Calculated properties

cubic Ga1 Mn3 [Fm-3m] | LDA (VWN) (remark: not the ground state) | net magnetic moment μ: 1.63 μB/atom; vs experimental value: Ga1 Mn3 (cubic D0_3, Fm-3m): saturation moment per atom 0.133 μB (film, 300 K, on V-buffered MgO, possible atomic disorder)